Calculated properties

We ran rev-vdW-DF2 on the (11-20) facet of Y2GaTe [R-3m] (10.1 Å slab) and found that its electronic density of states near the Fermi level (within about 0.2 eV) is 0.630 states/eV per atom.
When the (1 0 0) facet of Ni7In3 [C2/m] (6.5 Å slab) is calculated with HSE06, the electronic density of states near the Fermi level (within about 0.2 eV) is 0.568 states/eV per atom.
We ran LDA on TiVW [P4/nmm] and found that its electronic density of states near the Fermi level (within about 0.2 eV) is 1.504 states/eV per atom.
When the (11-20) facet of Ti4TaRu3Cu2 [R3m] (8.7 Å slab) is calculated with PBEsol, the electronic density of states near the Fermi level (within about 0.2 eV) is 0.893 states/eV per atom.
When the (0 1 0) facet of Y6PtZn5 [Cmmm] (14.9 Å slab) is calculated with PBEsol, the electronic density of states near the Fermi level (within about 0.2 eV) is 0.763 states/eV per atom.
We ran r²SCAN+D4 on the (1 0 0) facet of LaZnAl [Imm2] (6.9 Å slab) and found that its electronic density of states near the Fermi level (within about 0.2 eV) is 0.768 states/eV per atom.
When Zr6CuAs2 [P-62m] is calculated with PBEsol, the electronic density of states near the Fermi level (within about 0.2 eV) is 0.933 states/eV per atom, the Voigt–Reuss–Hill shear modulus is 68.63 GPa, the Hill Young's modulus E_H is 175.4 GPa, the single-crystal elastic constant C11 is 220.3 GPa, the single-crystal elastic constant C12 is 93.13 GPa and the single-crystal elastic constant C13 is 90.70 GPa.
We ran LDA on ScBiSe [P4/nmm] and found that its electronic density of states near the Fermi level (within about 0.2 eV) is 0.508 states/eV per atom.